Relaxed structures from a DFT study of F on Te's site in BiSbTe3 (P2/m)

They can include metastable forms and reference structures, such as a clean host or a free molecule. Learned potentials proposed many of the starting structures, and made any amorphous part.

A periodic cell (Bi20FSb20Te59, charge +1), relaxed in r2SCAN+rVV10:
100
Lattice="10.0357 4.3389 -10.3972 -2.5098 13.0166 10.3928 12.5419 4.3389 10.384" pbc="T T T"
Te 7.592 4.325 -6.72
Te 11.194 6.501 -6.589
Te 13.871 6.527 -3.755
Te 9.972 4.355 -3.673
Te 6.277 6.398 -3.662
Te 9.944 8.659 -3.672
Bi 12.556 8.701 -2.061
Bi 4.956 4.19 -2.011
Sb 16.286 6.521 -1.998
Sb 8.762 10.831 -2.005
Sb 8.738 6.474 -1.949
F 3.849 2.182 -1.033
Te 7.489 4.325 0.015
Te 3.765 6.455 0.017
Te 11.293 6.524 0.006
Te 7.52 8.666 0.019
Te 15.045 8.685 -0.008
Te 11.291 10.858 -0.003
Te 7.536 13.034 -0.027
Sb 6.267 15.219 1.916
Bi 10.018 4.372 1.964
Sb 6.29 6.515 2.002
Sb 13.816 6.505 1.983
Bi 2.535 8.668 1.977
Bi 10.024 8.693 2.037
Bi 17.543 8.674 2.021
Sb 13.808 10.847 1.99
Sb 21.329 10.842 1.986
Sb 6.291 10.858 2.006
Bi 10.056 13.026 1.974
Bi 17.544 13.007 2.035
Sb 13.816 15.187 1.99
Bi 2.497 4.32 2.072
Bi 10.017 17.37 2.089
Te 1.245 6.415 3.702
Te 8.735 6.504 3.747
Te 16.241 6.496 3.746
Te 5.088 8.695 3.691
Te 12.615 8.67 3.678
Te 16.241 10.84 3.745
Te 8.727 10.886 3.745
Te 5.11 13.033 3.67
Te 12.609 13.011 3.674
Te 20.131 12.991 3.673
Te 16.241 15.182 3.745
Te 8.763 15.261 3.697
Te 12.607 17.322 3.747
Te 5.081 4.358 3.75
Te 14.994 8.706 6.65
Te 11.361 10.858 6.638
Te 3.855 15.199 6.6
Te 18.869 15.152 6.642
Te 7.488 4.372 6.729
Te 11.472 6.515 6.706
Te 3.834 6.558 6.65
Te -0.062 8.664 6.702
Te 7.463 8.713 6.717
Te 3.763 10.969 6.716
Te 14.988 13.024 6.711
Te 7.464 13.054 6.699
Te 11.367 15.202 6.652
Te 14.984 17.366 6.713
Sb 13.902 6.515 8.313
Bi 10.049 13.028 8.345
Bi 17.579 17.349 8.337
Bi 10.065 4.338 8.404
Sb 6.269 6.534 8.4
Bi 2.501 8.714 8.392
Bi 10.058 8.686 8.371
Sb -1.27 10.842 8.406
Sb 6.223 10.892 8.412
Sb 13.779 10.857 8.402
Bi 17.557 12.977 8.383
Bi 2.452 13.162 8.379
Sb 6.266 15.197 8.402
Sb 13.794 15.19 8.41
Bi 10.048 17.363 8.369
Te 8.788 6.514 10.397
Te 5.016 8.703 10.397
Te 12.558 8.666 10.396
Te 8.789 10.846 10.399
Te 1.251 10.901 10.39
Te -2.468 13.022 10.393
Te 5 13.039 10.396
Te 12.545 13 10.377
Te 8.78 15.185 10.38
Te 16.314 15.183 10.397
Te 12.553 17.358 10.391
Te 16.317 19.519 10.39
Sb 11.281 10.805 12.32
Bi 7.515 12.99 12.381
Sb 11.297 15.17 12.388
Bi 15.044 17.34 12.431
Sb 3.761 15.185 12.496
Te 10.095 12.986 14.057
Te 13.738 15.137 14.131
Te 6.115 15.181 14.093
Te 10.075 17.333 14.053
Te 8.831 15.194 17.03
Te 12.488 17.35 17.033

A periodic cell (Bi20FSb20Te59, charge +1), relaxed in r2SCAN+rVV10 with forces of up to 0.14 eV/Å left:
100
Lattice="10.0357 4.3389 -10.3972 -2.5098 13.0166 10.3928 12.5419 4.3389 10.384" pbc="T T T"
Te 7.599 4.325 -6.735
Te 11.201 6.499 -6.615
Te 13.86 6.516 -3.764
Te 9.972 4.351 -3.679
Te 6.29 6.436 -3.71
Te 9.942 8.654 -3.678
Bi 5.037 4.324 -2.093
Sb 16.284 6.505 -2.006
Bi 12.548 8.678 -2.049
Sb 8.758 10.829 -2.012
Sb 8.783 6.472 -1.931
Te 7.479 4.328 -0.009
Te 3.767 6.456 -0.006
Te 11.278 6.511 -0.016
Te 7.518 8.662 0.014
Te 15.046 8.676 -0.018
Te 18.819 10.844 -0.009
Te 11.283 10.853 -0.021
Te 7.54 13.027 -0.032
F 3.851 2.187 1.088
Sb 6.304 15.225 1.925
Bi 2.568 4.217 2.019
Bi 9.985 4.323 1.994
Sb 6.282 6.515 1.977
Sb 13.814 6.497 1.981
Bi 2.515 8.645 1.993
Bi 10.014 8.681 2.033
Bi 17.547 8.676 2.014
Sb 13.812 10.848 1.969
Sb 21.337 10.841 1.96
Sb 6.294 10.868 1.987
Bi 10.042 13.046 1.989
Bi 17.547 13.002 2.024
Sb 13.818 15.177 1.969
Bi 10.098 17.477 2.025
Te 5.078 4.351 3.733
Te 1.251 6.393 3.676
Te 8.717 6.499 3.739
Te 16.236 6.491 3.739
Te 5.084 8.694 3.675
Te 12.614 8.669 3.66
Te 16.233 10.834 3.731
Te 8.724 10.88 3.731
Te 5.106 13.04 3.653
Te 12.616 13.007 3.665
Te 20.136 12.979 3.663
Te 16.237 15.17 3.736
Te 8.769 15.291 3.656
Te 12.607 17.315 3.735
Te 3.825 6.542 6.645
Te 14.99 8.719 6.625
Te 11.354 10.856 6.631
Te 3.861 15.194 6.591
Te 11.361 15.195 6.628
Te 18.866 15.152 6.63
Te 7.474 4.358 6.713
Te 11.414 6.507 6.656
Te -0.071 8.651 6.696
Te 7.456 8.707 6.714
Te 3.776 10.923 6.675
Te 7.459 13.04 6.703
Te 14.983 13.024 6.7
Te 14.984 17.358 6.698
Sb 13.791 6.503 8.244
Bi 2.526 13.025 8.311
Bi 10.049 13.028 8.337
Bi 17.577 17.342 8.338
Bi 10.047 4.305 8.399
Sb 6.257 6.517 8.39
Bi 2.485 8.673 8.398
Bi 10.036 8.705 8.386
Sb -1.273 10.839 8.379
Sb 13.778 10.842 8.384
Sb 6.269 10.882 8.442
Bi 17.54 13.013 8.396
Sb 6.261 15.189 8.392
Sb 13.781 15.184 8.387
Bi 10.05 17.35 8.355
Te 5.014 8.693 10.389
Te 12.562 8.652 10.371
Te 8.771 10.841 10.367
Te 1.257 10.893 10.37
Te -2.468 13.03 10.365
Te 4.992 13.027 10.369
Te 12.542 12.993 10.372
Te 8.768 15.177 10.376
Te 16.308 15.179 10.377
Te 12.548 17.352 10.382
Te 16.305 19.516 10.367
Sb 11.328 10.803 12.345
Bi 7.488 13.02 12.415
Sb 3.601 15.178 12.438
Sb 11.289 15.163 12.365
Bi 15.036 17.34 12.429
Te 10.097 12.981 14.045
Te 10.071 17.321 14.042
Te 13.724 15.139 14.116
Te 6.09 15.176 14.082
Te 8.833 15.183 17.022
Te 12.481 17.322 17.011

A periodic cell (Bi10FSb10Te29, charge +1), relaxed in r2SCAN+rVV10 with forces of up to 0.11 eV/Å left:
50
Lattice="-7.5259 8.6777 0.0044 5.0161 4.3389 10.3884 2.5098 8.6777 -10.3928" pbc="T T T"
Sb 1.303 10.851 -8.376
Bi -2.516 13.01 -8.342
Te -3.69 15.375 -6.797
Te 0.098 8.661 -6.695
Te 0.114 12.983 -6.692
Te 3.747 10.798 -6.642
Te 2.399 8.676 -3.672
Te -1.238 10.819 -3.722
Te 2.419 13.009 -3.669
Te -5.1 13.103 -3.725
Te -1.262 15.072 -3.658
Te -1.282 6.617 -3.637
Sb -6.278 10.803 -2.098
Bi 5.023 12.963 -2.051
Sb 1.2 6.515 -1.96
Sb 1.205 10.808 -1.983
Bi -2.52 12.961 -2.027
Bi -2.534 17.327 -1.977
Sb 1.262 15.116 -1.89
Bi -2.626 8.789 -1.802
F -3.806 10.143 -0.264
Te 0.018 4.313 0.019
Te -3.744 6.444 0.008
Te 0.008 8.684 0.037
Te 3.765 10.858 -0.002
Te -0.017 12.999 0.046
Te 3.774 15.146 0.013
Te -3.754 15.174 0.048
Te 0.005 17.342 0.014
Bi -4.922 8.796 1.818
Sb -1.239 6.458 1.948
Sb 6.31 10.9 1.934
Bi 2.563 8.671 2.001
Bi 2.507 13.076 2.042
Sb -1.24 15.198 2.013
Bi 2.512 4.314 2.067
Sb -1.182 10.825 2.157
Te 1.28 6.42 3.727
Te -2.428 8.591 3.703
Te 5.146 8.735 3.693
Te 1.182 10.821 3.789
Te -2.411 13.016 3.759
Te 1.209 15.204 3.803
Te 3.898 6.503 6.628
Te -3.72 10.78 6.625
Te -0.079 8.602 6.713
Te -0.067 12.987 6.697
Bi 2.532 8.683 8.36
Sb -1.288 10.786 8.365
Te -2.486 13.024 10.335

A periodic cell (Bi20FSb20Te59, charge -1), relaxed in r2SCAN+rVV10:
100
Lattice="10.0357 4.3389 -10.3972 -2.5098 13.0166 10.3928 12.5419 4.3389 10.384" pbc="T T T"
Te 7.607 4.333 -6.746
Te 11.195 6.495 -6.59
Te 9.971 4.334 -3.684
Te 6.324 6.424 -3.685
Te 13.871 6.524 -3.748
Te 9.956 8.669 -3.684
Bi 4.866 4.067 -2.05
Sb 8.709 6.464 -1.968
Sb 16.304 6.516 -1.981
Bi 12.537 8.687 -2.039
Sb 8.772 10.839 -2.033
Te 0.068 0.034 -0.014
Te 7.46 4.319 -0.023
Te 3.757 6.415 -0.032
Te 11.301 6.507 0.001
Te 7.522 8.667 -0.012
Te 15.046 8.673 -0.003
Te 18.836 10.84 -0.002
Te 11.284 10.854 -0.016
Te 7.55 13.042 -0.041
Te 15.042 13.031 0.011
F 3.795 2.142 1.204
Sb 6.348 15.27 1.879
Bi 2.561 4.224 2.049
Bi 9.952 4.315 1.974
Sb 6.314 6.513 1.963
Sb 13.805 6.481 1.953
Bi 2.525 8.616 1.972
Bi 10.022 8.682 2.005
Bi 17.556 8.653 1.996
Sb 13.806 10.831 1.99
Sb 21.34 10.839 1.952
Sb 6.281 10.869 2.01
Bi 17.563 13.004 2
Bi 10.051 13.065 1.98
Sb 13.825 15.185 1.96
Bi 10.093 17.476 2.055
Te 5.112 13.034 3.646
Te 5.086 4.368 3.742
Te 1.25 6.403 3.68
Te 8.698 6.506 3.722
Te 16.245 6.48 3.717
Te 12.592 8.645 3.667
Te 5.08 8.686 3.663
Te 16.237 10.828 3.725
Te 8.73 10.88 3.723
Te 12.608 13.014 3.664
Te 20.14 12.973 3.654
Te 16.236 15.169 3.722
Te 8.764 15.272 3.669
Te 12.615 17.315 3.754
Te 3.853 15.188 6.545
Te 11.347 6.513 6.584
Te 14.985 8.666 6.608
Te 11.369 10.841 6.625
Te 11.36 15.18 6.645
Te 18.869 15.159 6.629
Te 7.474 4.355 6.729
Te 3.826 6.549 6.657
Te -0.061 8.693 6.701
Te 7.441 8.72 6.726
Te 3.823 10.922 6.708
Te 7.453 13.027 6.708
Te 14.991 13.009 6.7
Te 14.997 17.365 6.704
Bi 10.136 4.421 8.295
Bi 10.119 8.591 8.28
Bi 10.038 12.99 8.341
Bi 2.425 13.2 8.323
Bi 17.583 17.353 8.339
Sb 6.27 6.52 8.367
Bi 2.51 8.732 8.381
Sb 13.777 10.842 8.438
Sb -1.273 10.852 8.42
Sb 6.227 10.879 8.427
Bi 17.571 12.941 8.354
Sb 6.266 15.188 8.407
Sb 13.801 15.177 8.393
Bi 10.048 17.358 8.358
Sb 14.502 6.516 8.46
Te 12.553 12.979 10.347
Te 12.592 8.629 10.361
Te 8.792 10.829 10.398
Te 1.263 10.922 10.371
Te 4.966 13.041 10.381
Te 8.758 15.176 10.359
Te 16.319 15.176 10.373
Te 12.55 17.342 10.38
Te 16.319 19.524 10.374
Sb 11.335 10.738 12.288
Bi 7.514 12.978 12.358
Sb 11.295 15.147 12.433
Bi 15.084 17.362 12.37
Sb 3.64 15.175 12.472
Te 10.094 12.955 14.038
Te 10.051 17.318 14.047
Te 13.748 15.131 14.098
Te 6.098 15.169 14.074
Te 8.87 15.194 17.02
Te 12.501 17.372 17

A periodic cell (Bi10FSb10Te29, charge +1), relaxed in HSE06:
50
Lattice="-7.5259 8.6777 0.0044 5.0161 4.3389 10.3884 2.5098 8.6777 -10.3928" pbc="T T T"
Sb 1.265 10.855 -8.393
Bi -2.498 13.018 -8.39
Te 0.074 8.655 -6.743
Te 0.106 13.01 -6.741
Te -3.774 15.259 -6.693
Te 3.687 10.845 -6.591
Te -1.168 10.848 -3.761
Te -5.12 13.072 -3.703
Te -1.273 6.607 -3.627
Te 2.4 8.676 -3.631
Te 2.445 13.027 -3.621
Te -1.239 15.071 -3.627
Sb -6.244 10.838 -2.13
Bi -2.559 8.808 -1.984
Sb 1.227 10.83 -1.976
Bi -2.568 12.853 -2.01
Bi 5.061 12.982 -2.002
Bi -2.508 17.287 -2.002
Sb 1.205 6.54 -1.934
Sb 1.213 15.109 -1.926
F -3.575 10.859 -1.06
Te -0.007 4.337 0.05
Te -3.752 6.543 0.022
Te -7.492 8.681 0.018
Te 0.004 8.684 -0.006
Te 3.772 10.858 0.014
Te -0.025 12.996 0.023
Te -3.761 15.154 0.035
Te 3.773 15.17 0.045
Te 0.002 17.356 0.008
Sb -1.263 6.477 1.929
Bi 2.548 8.646 1.948
Sb 6.265 10.902 1.917
Bi 2.49 13.06 2.003
Sb -1.238 15.201 2.019
Bi 2.465 4.331 2.075
Bi -5.047 8.693 2.129
Sb -1.205 10.846 2.185
Te 5.116 8.698 3.639
Te 1.26 6.43 3.682
Te -2.399 8.616 3.742
Te 1.16 10.809 3.736
Te -2.423 13.028 3.731
Te 1.213 15.217 3.739
Te 3.886 6.536 6.707
Te -3.712 10.811 6.685
Te -0.084 13.008 6.687
Te -0.088 8.645 6.774
Bi 2.494 8.727 8.428
Sb -1.287 10.807 8.401

A periodic cell (Bi10FSb10Te29, charge -1), relaxed in HSE06:
50
Lattice="-7.5259 8.6777 0.0044 5.0161 4.3389 10.3884 2.5098 8.6777 -10.3928" pbc="T T T"
Te -4.952 17.328 -10.312
Sb 1.256 10.806 -8.436
Bi -2.522 13.076 -8.339
Te 0.146 8.679 -6.757
Te 0.111 12.999 -6.766
Te -3.808 15.22 -6.726
Te 3.729 10.886 -6.548
Te -1.154 10.843 -3.817
Te -5.129 13.028 -3.769
Te -1.178 6.586 -3.678
Te -1.205 19.488 -3.687
Te 2.433 8.673 -3.637
Te 2.481 13.009 -3.611
Te -1.24 15.076 -3.639
Sb -6.127 10.833 -2.212
Bi -2.488 8.756 -2.094
Bi -2.596 12.886 -2.087
Sb 1.292 10.853 -1.985
Sb 1.158 6.616 -1.876
Bi 5.139 13.029 -1.906
Sb 1.176 15.011 -1.879
Bi -2.551 17.303 -1.935
F -3.781 10.836 -1.292
Te -0.008 8.68 -0.053
Te -3.766 6.551 -0.004
Te 3.743 10.832 -0.038
Te 0.015 12.979 -0.046
Te -3.729 15.112 0.025
Te 3.827 15.192 0
Te 0.009 17.314 0.016
Te 0.005 4.386 0.068
Sb -1.233 6.411 1.826
Sb -2.013 10.748 1.97
Sb 6.399 10.924 1.958
Sb -1.269 15.202 1.96
Bi 2.535 8.778 2.085
Bi -4.713 9.105 2.074
Bi 2.434 12.969 2.103
Bi 2.463 4.375 2.168
Te 5.117 8.615 3.641
Te 1.165 6.53 3.694
Te -2.481 12.967 3.726
Te 1.205 15.171 3.728
Te -2.394 8.661 3.8
Te 1.332 10.857 3.801
Te -0.086 12.97 6.623
Te 3.899 6.51 6.71
Te -0.058 8.685 6.747
Sb -1.275 10.776 8.337
Bi 2.46 8.71 8.448

A periodic cell (Bi10FSb10Te29, charge +1), relaxed in DD-RSH-CAM:
50
Lattice="-7.5259 8.6777 0.0044 5.0161 4.3389 10.3884 2.5098 8.6777 -10.3928" pbc="T T T"
Sb 1.267 10.853 -8.387
Bi -2.497 13.019 -8.377
Te 0.076 8.65 -6.72
Te 0.11 13.009 -6.718
Te -3.772 15.256 -6.667
Te 3.689 10.843 -6.559
Te -1.176 10.85 -3.788
Te 2.395 8.678 -3.654
Te -5.121 13.084 -3.73
Te -1.282 6.614 -3.649
Te 2.444 13.031 -3.644
Te -1.245 15.067 -3.65
Sb -6.246 10.842 -2.138
Bi -2.566 8.816 -1.988
Sb 1.224 10.833 -1.981
Bi -2.575 12.851 -2.018
Bi 5.059 12.983 -2.013
Bi -2.511 17.29 -2.014
Sb 1.206 6.54 -1.938
Sb 1.213 15.112 -1.929
F -3.578 10.861 -1.095
Te -0.003 4.333 0.048
Te -3.759 6.548 0.022
Te -7.484 8.687 0.015
Te 0 8.689 -0.004
Te 3.77 10.859 0.01
Te -0.031 12.99 0.028
Te -3.761 15.148 0.037
Te 3.775 15.169 0.042
Te 0.001 17.354 0.007
Sb -1.259 6.477 1.936
Sb 6.27 10.897 1.922
Bi 2.548 8.648 1.961
Bi 2.492 13.056 2.016
Sb -1.238 15.198 2.024
Bi 2.472 4.321 2.083
Bi -5.038 8.697 2.14
Sb -1.197 10.842 2.197
Te 1.264 6.429 3.705
Te 5.118 8.701 3.663
Te -2.394 8.605 3.771
Te 1.172 10.806 3.771
Te -2.424 13.028 3.756
Te 1.218 15.215 3.769
Te 3.882 6.54 6.678
Te -3.718 10.811 6.655
Te -0.085 13.006 6.662
Te -0.089 8.641 6.75
Bi 2.493 8.725 8.419
Sb -1.286 10.81 8.396

A periodic cell (Bi10FSb10Te29, charge -1), relaxed in DD-RSH-CAM:
50
Lattice="-7.5259 8.6777 0.0044 5.0161 4.3389 10.3884 2.5098 8.6777 -10.3928" pbc="T T T"
Sb 1.289 10.818 -8.416
Bi -2.511 13.074 -8.337
Te 0.135 8.67 -6.732
Te 0.12 12.993 -6.731
Te -3.781 15.256 -6.734
Te 3.757 10.859 -6.537
Te -1.17 10.854 -3.817
Te -5.142 13.1 -3.769
Te -1.23 6.59 -3.707
Te 2.418 8.681 -3.651
Te 2.478 13.014 -3.625
Te -1.243 15.074 -3.642
Sb -6.146 10.846 -2.185
Bi -2.522 8.765 -2.079
Bi -2.593 12.892 -2.057
Sb 1.264 10.849 -1.973
Bi -2.538 17.305 -1.963
Sb 1.165 6.57 -1.918
Bi 5.109 13.02 -1.937
Sb 1.201 15.061 -1.886
F -3.812 10.847 -1.347
Te 0.023 4.36 0.05
Te -3.77 6.557 -0.003
Te -7.431 8.678 0.048
Te -0.035 8.703 -0.009
Te 3.746 10.847 -0.026
Te -0.039 12.96 0
Te -3.747 15.123 0.022
Te 3.823 15.181 0.01
Te 0.013 17.328 0.008
Sb -1.216 6.448 1.891
Sb -1.873 10.745 1.947
Bi -4.729 9.05 2.032
Sb 6.374 10.907 1.978
Sb -1.265 15.184 1.977
Bi 2.517 4.302 2.128
Bi 2.5 8.766 2.079
Bi 2.432 12.967 2.106
Te 1.206 6.496 3.699
Te 5.118 8.654 3.651
Te -2.456 12.974 3.736
Te -2.388 8.625 3.787
Te 1.279 10.852 3.806
Te 1.21 15.187 3.757
Te -0.088 12.976 6.608
Te 3.889 6.52 6.685
Te -3.726 10.81 6.67
Te -0.081 8.639 6.763
Bi 2.498 8.698 8.438
Sb -1.278 10.799 8.371
